1. clean (111) surface of copper, reaction [C5H4N]* + Ru(tmm)(CO)3 → [C5H4N]Ru(tmm)(CO)2* + CO (Ru(tmm)(CO)3 = tricarbonyl(trimethylenemethane)ruthenium) at a full inhibitor layer of pyridine (bound by pyridine → C5H4N* + ½ H2; 4.7 per nm²), less one molecule per cell,, supercell area 1.48 nm², p_gas = 10 Pa: transition-state theory on rev-vdW-DF2//r2SCAN+rVV10 (remark: not checked against measurements; from a constrained structure, not a true saddle; with estimated vibrations) log10 of the first-order rate constant for reaction of the adsorbed species, in s⁻¹, at 250 °C -17.4
2. aqueous cleavage of the Si-H bond of Si(OSiH3)3-H (a cluster model of silicon's native oxide) by water (helped by H3PO4), associative attack at 1 molar etchant, with 3 more water molecules included explicitly: ωB97M-V/SMD//B3LYP-D4 (remark: this method missed its lab check) overall free-energy barrier ΔG‡ (25 °C, largest climb from the reactants or any earlier minimum) 113.7 kJ/mol, log10 of the pseudo-first-order Eyring rate constant per bond in s⁻¹ at 25 °C and 1 mol/L etchant -7.1, common logarithm of the per-bond second-order rate constant k2 in L mol⁻¹ s⁻¹ (Eyring theory, 25 °C, infinite dilution) -7.1